DFT results

We ran DFT-HSE06 on a MnPt2Cu6(100) slab (C2/m) (10.5 Å slab) (remark: not the ground state) and found that its work function Φ is 4.10 eV.
When Cu2GeSeS2 (Cc) is calculated with HSE12s, the conduction-band effective mass is 0.18 m_0.
When zinc-blende SnC (F-43m) is calculated with AM05, the computed electronic band gap is 0.99 eV.
When the (11-20) surface of Sc4PtNi2Au (R-3m) (9.1 Å film) is calculated with DFT-r2SCAN, the work function Φ is 3.48 eV.
When a neutral Pt vacancy (site 2 of 2) in Pt2Ni12Si7 (P-6) (42-atom cell) is calculated with r2SCAN+rVV10+SOC, the electronic DOS in a window of about ±0.4 eV centered on the Fermi energy is 0.426 states/eV per atom.
We ran DFT-PBEsol on a neutral tantalum-on-aluminum antisite defect in YTaAl (P4/nmm) (cell size N_atoms = 24) and found that its electronic DOS in a window of about ±0.4 eV centered on the Fermi energy is 0.944 states/eV per atom.
We ran SCAN+rVV10 on NaLi7O8 (Imm2) (remark: doubtful: it includes the strain energy of another functional's geometry) and found that its E_form is -1.54 eV per atom.
When a freestanding sheet of Pt4S3Se5 (Pm) (thickness of 2 layers) is calculated with DFT-r2SCAN (remark: doubtful), the E_vac − E_VBM is 5.35 eV.
When YZn4Ga2 (Cmmm) is calculated with DFT (LDA) (remark: doubtful: it includes the strain energy of another functional's geometry), the E_form is -0.30 eV per atom.
We ran DFT-PBEsol on SrCo3Ge2 (P6/mmm) and found that its electronic DOS in a window of about ±0.4 eV centered on the Fermi energy is 0.969 states/eV per atom.
We ran HISS on an alpha-thorium tetrachloride(100) slab (9.7 Å slab) and found that its electron affinity (EA) is 3.46 eV.
We ran mTASK on Tm2Pd2In (P4/mbm) and found that its electronic DOS in a window of about ±0.2 eV centered on the Fermi energy is 1.878 states/eV per atom, its spin polarisation near the Fermi level is -76.03 % and its largest atomic spin magnetic moment is 1.464 Bohr magnetons.
When Ge substituting for Sb in K2AuSb (Cmcm) (1 in 8) is calculated with MS1, the computed widest DOS gap near the Fermi level E_F is 0.503 eV and the computed E_gap (HOMO-LUMO) is 0.410 eV.
When an AgHgSI(010) slab (P212121) (11.3 Å slab) is calculated with DFT-HSE06, the computed lowest direct band-gap energy E_dir is 2.761 eV.
We ran N12 on Ti3Ga5 (Pmmm) and found that its electronic DOS in a window of about ±0.4 eV centered on the Fermi energy is 0.550 states/eV per atom.
When LiCa4Sc3 (Cmmm) is calculated with DFT-r2SCAN, the bulk modulus B is 25 GPa.